First-principles data

Compound & Theory & Formation energy with the atom's chemical potential taken in crystalline Si [eV] & ΔE of the hop [eV] & Activation energy for migration [eV] \\
\hline
Si hopping along O-Si⁴⁺-O at a Si(110)/SiO2 interface, model D (around 25: Si-O-Si 141° and 127°) at -0.1% strain & HSE06 & 3.41 & 0.770 & 3.06 \\